With r2SCAN+rVV10, we obtain for a surface Si atom (bonded to 2 H and 2 Si; 0.2 Å above the adsorbate-free surface's top heavy atom) beside reacted ClF3 (split into Cl (on Si) and 3 × F (on Si)) on Si(110) with a full monolayer of H, one bound to each top Si atom (coverage 0.80 per nm²) (remark: other products may be lower) a shortest bond length Si-H of 1.48 Å, a longest bond length Si-H of 1.49 Å and a bond length Si-Si of 2.34 Å.

Calculations on a Si atom (bonded to 4 H, and to O of the surface) of intact adsorbed SiH4 on bare (-111) surface of monoclinic HfO2 (coverage 0.76 per nm²) with r2SCAN+rVV10 (remark: at best metastable, as a reacted form is lower) yield a shortest bond length Si-H of 1.48 Å, a longest bond length Si-H of 1.65 Å, a bond length Si-O (to the surface) of 1.73 Å and a height above the adsorbate-free surface's top heavy atom of 1.1 Å.